First-principles data

| Formula | Symmetry | Case | Method | Remark | Result | experimental value |
|---|---|---|---|---|---|---|
| orthorhombic Rh-Al compound Rh5Al3 | Cmmm, No. 65 | - | PBEsol | without LO-TO splitting | ω_max(Γ) 378 cm⁻¹ | - |
| tetragonal uranium rhodium silicide URh2Si2 | P4/nmm, No. 129 | - | PET-OMat-S (machine-learned potential) | - | bulk modulus 158 GPa | - |
| monoclinic copper silver oxide Cu3AgO4 | P2, No. 3 | - | MACE-MPA-0 (machine-learned potential) | - | atomic volume 12.0 Å³ per atom | - |
| rhombohedral sodium lanthanum zirconium oxide NaLaZr2O6 | R3, No. 146 | - | HSE06 | - | calculated smallest direct gap 5.636 eV | - |
| Ta3W2Ni | Cmmm | - | WC | - | calculated energy gap 0.00 eV | - |
| hexagonal tantalum iron phosphide Ta6FeP2 | P-62m, No. 189 | - | MACE-MPA-0 (machine-learned potential) | - | minimum optical phonon frequency ω_min at the Γ point (imaginary modes negative) 51.26 cm⁻¹ | - |
| Hf7NbC2N2 | Pmm2 | - | HSE12s | - | mean density of states in a window of roughly ±0.4 eV centred on EF 0.354 states/eV per atom | - |
| rhombohedral strontium vanadium fluoride SrVF6 | R-3m, No. 166 | - | LDA | - | largest local magnetic moment (spin contribution) 0.924 μB | - |
| orthorhombic hafnium zirconium chromium nitride Hf2ZrCrN4 | Pmmm, No. 47 | - | optB86b-vdW | doubtful: it includes the strain energy of another functional's geometry | ΔHf -1.62 eV/atom | - |
| Ga5AlN2As4 | P3m1 | - | PET-MAD-S 1.6 (machine-learned potential) | - | ΔHf -0.24 eV/atom | - |
| cubic titanium telluride TiTe2 | Pa-3, No. 205 | - | PET-OMat-S (machine-learned potential) | doubtful: it includes the strain energy of another functional's geometry | relative energy (octahedral 1T polymorph taken as zero) 294.4 meV/atom | - |
| monoclinic C2H6Mg | P21/c, No. 14 | - | GLLB-SC | - | calculated energy gap 6.40 eV | - |
| orthorhombic Cu-Au-In-Sn compound Cu2Au2In3Sn | Pmm2, No. 25 | - | LDA | - | mean density of states in a window of roughly ±0.2 eV centred on EF 0.321 states/eV per atom | - |
| Fe2P-type Pd2Si | - | +0.75% uniaxial strain parallel to [11-20] | r²SCAN | - | calculated energy gap 0.00 eV | unstrained Pd2Si (P-62m): band gap = 0 eV (a metal, no gap) |
| trigonal AlAsSiS | P3m1, No. 156 | ε_biax = +1% in the (0001) plane | rMGGAC | - | reciprocal of the direction-averaged inverse hole effective mass 0.608 m₀; optical transition energy (median) 5.649 eV | - |
| trigonal tin hafnium molybdenum sulfide SnHfMoS6 | P3m1, No. 156 | at 4 gigapascals | r2SCAN+rVV10 | - | change in cell volume -8.021 % | - |